First-principles data

- the gas-phase dissociative ionization e⁻ + Sb(CF3)Cl2 → SbCl2⁺ + CF3 + 2 e⁻: B2GP-PLYP-D3(BJ)//ωB97X-D3(BJ) (remark: not checked against measurements) thermochemical threshold energy at 0 K 10.48 eV
- EI fragmentation Nb(SH)4 + e⁻ → [SH]⁺ + Nb(SH)3 + 2e⁻ (gas phase): PBE0-D3(BJ)//ωB97X-D3(BJ) (remark: not checked against measurements) thermochemical threshold energy at 0 K 13.84 eV